Calculated properties

ordered Ga$_{0.8}$Al$_{0.2}$Sb [No. 8], uniaxial strain ∥ [0001]: +1.5%, transverse dimensions constant
functional: GGA-PBEsol
remark: doubtful: it relaxed to a cell whose proportions differ from the given one's by over 8%
theoretical min. direct gap: 0.045 eV
measured: Ga0.8Al0.2Sb (alloy, F-43m): band gap 0.94 eV (300 K, cast ingot, p-type 8.6e17 to 2.8e18 cm-3, optical)

ordered Cs$_{0.4}$Na$_{0.6}$Br [No. 12]
functional: mTASK
theoretical min. direct gap: 8.407 eV

CdAu$_{2}$SiTe$_{4}$ [No. 121]
functional: HSE12s
theoretical min. direct gap: 0.458 eV
direction-averaged hole mass m$_{h}$ (harmonic mean): 0.119 mₑ

ordered Hf$_{0.2}$Ti$_{0.8}$S$_{2}$ [No. 164], +3% (0001) biaxial strain, out-of-plane dimension fixed
functional: HSE06+D3(BJ)
theoretical min. direct gap: 1.141 eV

C11H20N2O3 [P1], at 4 GPa
functional: rVV10
theoretical min. direct gap: 4.659 eV

ordered Rb$_{1.5}$K$_{0.5}$BePb [No. 6]
functional: MGGAC
theoretical min. direct gap: 1.012 eV

C2H6Hg [P21/c]
functional: HSE06+D3
theoretical min. direct gap: 5.380 eV

rubidium magnesium iridium chloride RbMgIrCl$_{6}$ [No. 149]
functional: DD-r2SCANH
theoretical min. direct gap: 5.705 eV
median energy of optical transitions: 12.75 eV

Y$_{2}$AsPO$_{6}$ [No. 160]
functional: DD-RSH-CAM
theoretical min. direct gap: 6.305 eV

Zn$_{4}$P$_{6}$N$_{12}$O [No. 217]
functional: PBEsol+SOC
theoretical min. direct gap: 3.001 eV

rubidium copper bismuth arsenide Rb$_{5}$CuBiAs [No. 160]
functional: HSE06 hybrid DFT
theoretical min. direct gap: 1.028 eV

sodium gallium phosphide NaGaP [No. 12]
functional: HSE06 hybrid DFT
theoretical min. direct gap: 1.496 eV

ordered Mg$_{0.25}$Zn$_{0.75}$S$_{0.75}$Se$_{0.25}$ [No. 8]
functional: GW (G0W0@HSE06)
theoretical min. direct gap: 3.851 eV

ordered Zr$_{0.5}$Ti$_{0.5}$NiSi [No. 115]
functional: HSE06 hybrid DFT
theoretical min. direct gap: 0.993 eV
shear modulus (VRH average): 97.86 GPa
isotropic Young's modulus in the Voigt–Reuss–Hill (VRH) scheme: 245.5 GPa
C11: 303.0 GPa
C12: 93.38 GPa
C13: 103.6 GPa

barium metatantalate [No. 12]
functional: DD-r2SCANH
theoretical min. direct gap: 6.817 eV
measured: BaTa2O6 (tetragonal, P4/mbm): band gap 3.8 eV

magnesium mercury beryllium telluride MgHg$_{2}$Be$_{2}$Te$_{5}$ [No. 160]
functional: HSE06 hybrid DFT
theoretical min. direct gap: 1.363 eV